With optB88-vdW, we obtain for monoclinic Zr4PdPt3Ge4 (space group No. 6) (remark: doubtful: it includes the strain energy of another functional's geometry) an enthalpy of mixing ΔH_mix from the Pnma end members ZrPtGe and ZrPdGe of -2.943 meV per atom.